[PBEsol+DMFT] Ti2Cd [Fmmm]: largest long-lived d-shell local moment in the paramagnetic state = 0.136 μB, highest instantaneous on-site magnetic moment of the d electrons = 1.698 μB, quasiparticle mass enhancement factor m*/m_b = 1.208
[PBEsol+DMFT] TiCr2SiC4 [P3m1, #156]: largest long-lived d-shell local moment in the paramagnetic state = 0.231 μB, highest instantaneous on-site magnetic moment of the d electrons = 1.899 μB, quasiparticle mass enhancement factor m*/m_b = 1.239
[PBEsol+DMFT] Y3IrNi2Al3 [P-62m, #189], on the lattice of Y3IrPd2Al3: largest long-lived d-shell local moment in the paramagnetic state = 0.050 μB, highest instantaneous on-site magnetic moment of the d electrons = 1.002 μB, quasiparticle mass enhancement factor m*/m_b = 1.063
[PBEsol+DMFT] MnCo2Pd [P4mm, #99], at 6 GPa: largest long-lived d-shell local moment in the paramagnetic state = 3.678 μB, highest instantaneous on-site magnetic moment of the d electrons = 3.812 μB
[PBEsol+DMFT] CrNi5 [Cmmm, #65]: largest long-lived d-shell local moment in the paramagnetic state = 1.611 μB, highest instantaneous on-site magnetic moment of the d electrons = 2.566 μB, quasiparticle mass enhancement factor m*/m_b = 2.166
[PBEsol+DMFT] Zr2RuVN4 [P3m1, #156], on the lattice of Zr2NbVN4: largest long-lived d-shell local moment in the paramagnetic state = 0.214 μB, highest instantaneous on-site magnetic moment of the d electrons = 1.698 μB, quasiparticle mass enhancement factor m*/m_b = 1.160
[PBEsol+DMFT] Pd4Ag [C2/m, #12]: largest long-lived d-shell local moment in the paramagnetic state = 0.135 μB, highest instantaneous on-site magnetic moment of the d electrons = 0.710 μB, quasiparticle mass enhancement factor m*/m_b = 1.245
[PBEsol+DMFT] Fe2Mn3Ni [C2/m, #12], on the lattice of Fe2Pd3Ni: largest long-lived d-shell local moment in the paramagnetic state = 3.344 μB, highest instantaneous on-site magnetic moment of the d electrons = 3.557 μB
[PBEsol+DMFT] TaMn3Ge2C2 [P3m1]: largest long-lived d-shell local moment in the paramagnetic state = 1.712 μB, highest instantaneous on-site magnetic moment of the d electrons = 2.453 μB
[PBEsol+DMFT] Hf2TiS6 [P-3m1], +1% biaxial strain in the (0001) plane: largest long-lived d-shell local moment in the paramagnetic state = 0.000 μB, highest instantaneous on-site magnetic moment of the d electrons = 1.415 μB
[PBEsol+DMFT] NbTaSi2C4 [P3m1]: largest long-lived d-shell local moment in the paramagnetic state = 0.046 μB, highest instantaneous on-site magnetic moment of the d electrons = 1.629 μB, quasiparticle mass enhancement factor m*/m_b = 1.031
[PBEsol+DMFT] MnNi3S4 [P-43m], -1.5% biaxial strain in the (110) plane: largest long-lived d-shell local moment in the paramagnetic state = 0.158 μB, highest instantaneous on-site magnetic moment of the d electrons = 1.980 μB, quasiparticle mass enhancement factor m*/m_b = 1.343
[PBEsol+DMFT] VPd2Au [P4/mmm, #123]: largest long-lived d-shell local moment in the paramagnetic state = 0.800 μB, highest instantaneous on-site magnetic moment of the d electrons = 2.116 μB, quasiparticle mass enhancement factor m*/m_b = 1.523
[PBEsol+DMFT] SrRu2Ge2 [I4/mmm, #139]: largest long-lived d-shell local moment in the paramagnetic state = 0.052 μB, highest instantaneous on-site magnetic moment of the d electrons = 1.436 μB, quasiparticle mass enhancement factor m*/m_b = 1.119
[PBEsol+DMFT] MnSiO3 [R-3], +1.6% biaxial strain in the (0001) plane, other dimensions held: largest long-lived d-shell local moment in the paramagnetic state = 4.855 μB, highest instantaneous on-site magnetic moment of the d electrons = 4.869 μB
[PBEsol+DMFT] V2Te [P4/nmm, #129]: largest long-lived d-shell local moment in the paramagnetic state = 0.335 μB, highest instantaneous on-site magnetic moment of the d electrons = 1.949 μB, quasiparticle mass enhancement factor m*/m_b = 1.320